DFT results

Compound	Symmetry	Case	Functional	Calculated direct band gap [eV]
InAl2BAs4	R3m	(11-20) surface, 3.9 Å film	HSE12	2.591